Calculated properties

r2SCAN predicts that Co₂PdZn₂ (I4/mmm) (remark: the magnetic order is undecided) has a net magnetic moment μ of 0.71 μB per atom.
G₀W₀@HSE06 with spin-orbit coupling predicts that Sb4Te3 (R-3m) has an E_inv (G0W0, negative for inverted bands) of -1.02 eV, a classification margin from one-shot GW of 0.80 eV and a persistent inversion energy in the single-shot GW approximation of 0.00 eV.
r2SCAN predicts that BaY2Mg2C3 (P4mm) (remark: the magnetic order is undecided) has a max. atomic moment of 0.08 Bohr magnetons, a magnetic polarization J of 0.01 T and a modulus of the electron spin polarization P(EF) of 5 %.
r2SCAN+rVV10 gives PdTe₄ (P3̄m1) (spin-unpolarized) an atomic volume of 27.7 Å3/atom.
r2SCAN+rVV10 predicts that BaP (P-62m) has an atomic volume of 33.0 Å3/atom.
r2SCAN gives ordered KGa₀.₅Al₀.₅S₂ (I4̄) an atomic volume of 25.1 Å3/atom.
HSE06 predicts that La₄CuMn₃P₃O₄Te (Pmm2) has a computed Eg (direct) of 1.21 eV.
PBEsol predicts that Nb₂Tc (I4/mmm) (compare: elements) has a PBEsol equilibrium volume of 16.31 Å3/atom and a PBEsol formation energy of -0.258 eV per atom.
r2SCAN gives AuGaZrO₄ (P1̄) a formation energy from the elements of -2.23 eV per atom.
r2SCAN gives La2PdSiO6 (C2/m) a computed VBM–CBM gap of 1.55 eV.
r2SCAN+U predicts that Na₂MgMoO₄ (Pmn2₁) has a net magnetic moment μ of 0.00 μB per atom.
r2SCAN+rVV10 predicts that Co2RhSb3 (P63/mcm) has a net magnetic moment μ of 0.00 μB per atom.
As measured, Ni3Se2 (R32) has a formation enthalpy of -179.5 kJ/mol (298.15 K, direct reaction calorimetry). the RPA on formation and cohesion (on r2SCAN's orbitals) gives rhombohedral Ni3Se2 (R32) a formation energy from exact exchange plus RPA correlation (EXX+RPA) of -0.28 eV per atom and a RPA cohesive energy of 3.78 eV per atom.
HSE06 gives ordered CrSeI₀.₅Br₀.₅ (Pm) a computed Eg (direct) of 1.87 eV.
r2SCAN gives a (313)-oriented surface of Mn₄Ir₃Al₄ (P4/mmm) a work function φ of 4.35 eV.
r2SCAN gives a (110)-oriented surface of Pd₃Se₄ (Fd3̄m) a γ_surf of 0.62 J m-2.